Simulation summary

| Formula | System | Functional | Remark | Result |
|---|---|---|---|---|
| clean Si(001)-(2×1) surface | band of the bend of GeH bonded to three Si (2 modes per cell) at the reacting site after the step AsH3(g) → AsH2* + H* (at neighbouring atoms of two dimers in one row (bare Si and bare Ge)), 2.4 nm² per periodic cell | rev-vdW-DF2 | not checked against measurements; the product may have lower forms | IR band intensity per simulation cell (electric field along the surface normal) 0.0 km/mol |
| β-Si3N4(0001) with 6.0 NH2 and 6.0 NH per nm² | band of the symmetric N-H stretch of weakly hydrogen-bonded NH2 bonded to Si (2 modes per cell) at the reacting site after the step N-MoF5* + N2H4 → N-MoF4(NHNH2)* + HF (earlier: MoF6 binds at N-H and loses F as HF; one surface proton had also moved), 1.5 nm² cell | rev-vdW-DF2 | not checked against measurements; the product may have lower forms | IR band intensity per simulation cell (electric field along the surface normal) 2.8 km/mol |
| α-Al2O3(0001) (hydroxylated, bridging OH: 15.3 nm⁻²) | band of the bend of OH bonded to two Al (one mode per cell) at the reacting site after the step O-MoF5* + H2O → O-MoF4(OH)* + HF (earlier: MoF6 binds at O-H and loses F as HF), 1.4 nm² per periodic cell | GGA-PBEsol | not checked against measurements; the product may have lower forms; less sure, as it couples to atoms that were held; rough, from few k-points | infrared intensity per cell, sum of the two in-plane polarizations 300 km/mol |
| Ge(100)-(2×1), with one H on each dimer atom | band of the rock of CH3 bonded to C (mixed with the rock of CH3 bonded to N; the highest in wavenumber of 4 such; 3 modes per cell) at the reacting site after the step Ge-H* + Hf(NEtMe)4 → Ge-Hf(NEtMe)3* + HNEtMe, 1.3 nm² cell | r2SCAN+rVV10 | not checked against measurements; this method's intensities are noisy on Si and Ge, and weak ones by twofold or more; the product may have lower forms | IR band intensity per simulation cell (electric field along the surface normal) 4.0 km/mol |
| amorphous SiO2 with 4.1 OH/nm² | band of the antisymmetric deformation of CH3 bonded to C (mixed with the scissor of CH2 bonded to C and N; antisymmetric deformation of CH3 bonded to N; 7 modes per cell) at the reacting site before the step O-H* + O-Hf(NEtMe)3* → (O)2Hf(NEtMe)2* + HNEtMe (earlier: Hf(NEtMe)4 binds at O-H and loses NEtMe as HNEtMe), 1.5 nm² per periodic cell | GGA-PBEsol | not checked against measurements; one small patch, and a learned potential made the glass | IR band intensity per simulation cell (electric field along the surface normal) 14 km/mol |
| HfO2(-111) (monoclinic, hydroxylated, terminal OH 2.3/nm², bridging OH 2.3/nm²) | band of the bend of CH bonded to two C (mixed with the bend of OH bonded to two Hf; the 8th highest in wavenumber of 9 such; one mode per cell) at the reacting site after the step OH* + aniline → NHPh* + H2O, 1.3 nm² per periodic cell | rev-vdW-DF2 | not checked against measurements; the product may have lower forms | IR band intensity per simulation cell (electric field along the surface normal) 3.1 km/mol |
| Ir(111), with a quarter layer of O in fcc hollows (2×2) | band of the symmetric Ir-O stretch of O bonded to three Ir (4 modes per cell), 1.0 nm² per periodic cell | rev-vdW-DF2 | not checked against measurements | IR band intensity per simulation cell (electric field along the surface normal) 13 km/mol |
| hydroxylated wurtzite ZnO(0001) (5.6 bridging OH/nm²) | band of the bend of OH bonded to Mo and Zn (the higher in wavenumber of 2 such; one mode per cell) at the reacting site after the step O-H* + MoO2Cl2 → O-MoO2Cl* + HCl, 1.1 nm² per periodic cell | r2SCAN+rVV10 | not checked against measurements; the slab has an unscreened polarization field; the product may have lower forms | IR band intensity per simulation cell (electric field along the surface normal) 20 km/mol |
| Si0.5Ge0.5(100)-(2×1), with one H on each dimer atom | band of the bend of SiH bonded to two Ge and Si (2 modes per cell) at the reacting site after the step Si-H* + Hf(NMe2)4 → Si-Hf(NMe2)3* + HNMe2, 1.2 nm² cell | rev-vdW-DF2 | not checked against measurements; one random arrangement of the alloy; the product may have lower forms | IR band intensity per simulation cell (electric field along the surface normal) 0.0 km/mol |
| (NH2 + H)/AlN(10-10) at full coverage (one NH2 atop each surface Al, one H atop each surface N) | band of the symmetric C-H stretch of CH3 bonded to C (3 modes per cell) at the reacting site after the step N-H* + Hf(NEtMe)4 → N-Hf(NEtMe)3* + HNEtMe, 0.9 nm² per periodic cell | r2SCAN+rVV10 | not checked against measurements; noisy force constants; the product may have lower forms | IR band intensity per simulation cell (electric field along the surface normal) 4.2 km/mol |
| bare Ru(0001) | band of the symmetric Ru-O stretch of O bonded to C and three Ru (mixed with the skeletal bend at Ru bonded to O and 9 Ru; motion of the slab's own bonds; one mode per cell) at the reacting site before the step OMe* + H* → MeOH (earlier: MeOH dissociates at a bond to H), 1.0 nm² cell | r2SCAN+rVV10 | not checked against measurements | IR band intensity per simulation cell (electric field along the surface normal) 0.5 km/mol |